supported Fe_4 cluster on bare β-phase Si₃N₄(0001), energetically best mounded or standing shape by r2SCAN+rVV10 (remark: an atom lies within the surface; the surface is metastable, as it has a lower form) => shortest Fe-Fe bond length in the cluster 2.44 Å, shortest interatomic distance to N in the surface 1.95 Å, Σq_Bader over the cluster atoms 2.27 e, ms of the cluster (Hirshfeld, net) 13.4 μB, metal–support adhesion energy of the whole cluster, with the free cluster held in its adsorbed shape (positive if bound) 11.18 eV
a 5-atom Fe cluster on bare MgO(100), lowest flat-lying form by r2SCAN+rVV10 (remark: the flat form isn't level) => shortest Fe-Fe bond length in the cluster 2.29 Å, shortest interatomic distance to O in the surface 2.01 Å, Σq_Bader over the cluster atoms -0.20 e, ms of the cluster (Hirshfeld, net) 17.4 μB, metal–support adhesion energy of the whole cluster, with the free cluster held in its adsorbed shape (positive if bound) 4.18 eV
a 3-atom Fe cluster on Cu(100), lowest heaped or upright form by r2SCAN+rVV10 => shortest Fe-Fe bond length in the cluster 2.26 Å, shortest interatomic distance to Cu in the surface 2.44 Å, Σq_Bader over the cluster atoms 0.52 e, ms of the cluster (Hirshfeld, net) 9.7 μB, metal–support adhesion energy of the whole cluster, with the free cluster held in its adsorbed shape (positive if bound) 5.37 eV
supported Fe_4 cluster on bare GaAs(110), energetically best mounded or standing shape by r2SCAN+rVV10 (remark: an atom lies within the surface) => shortest Fe-Fe bond length in the cluster 2.35 Å, shortest interatomic distance to Ga in the surface 2.40 Å, Σq_Bader over the cluster atoms 1.26 e, ms of the cluster (Hirshfeld, net) 11.7 μB, metal–support adhesion energy of the whole cluster, with the free cluster held in its adsorbed shape (positive if bound) 5.99 eV